DFT results

Compound & Case & Functional & Remark & Gibbs free energy change for the reaction at 25 °C [kJ mol⁻¹] \\
\hline
reaction of Si(OH)₂(CH₃)(OSiH₃) with H₂O in water to give CH₄ and Si(OH)₃(OSiH₃) & 1 mol dm⁻³ in pure water, undissociated forms, no explicit solvent & DLPNO-CCSD(T)/CBS//B3LYP-D4 plus ωB97M-V/SMD solvation & checked against only a few measurements & -100.4 \\
reaction of HCl with GeF(OH)₂(OSiH₃) in water to give SiH₃(OH) and GeFCl(OH)₂ & 1 mol dm⁻³ in pure water, undissociated forms, no explicit solvent & r2SCAN-D4/SMD//B3LYP-D4 & checked against only a few measurements & -27.4 \\
transformation of Ti(OH)₃(OSi(OH)₃) into Ti(OH)₃(OOH) and Si(OH)₄ by reaction with H₂O₂ under aqueous conditions & 1 mol dm⁻³ in pure water, undissociated forms, no explicit solvent & DLPNO-CCSD(T)/CBS//B3LYP-D4 plus ωB97M-V/SMD solvation & checked against only a few measurements & 1.7 \\
reaction of H₂O₂ with SnH₃(SiH₃) in water to give H₂O and SnH₃(OSiH₃) & 1 mol dm⁻³ in pure water, undissociated forms, no explicit solvent & ωB97M-V/C-PCM//B3LYP-D4 & checked against only a few measurements & -414.0 \\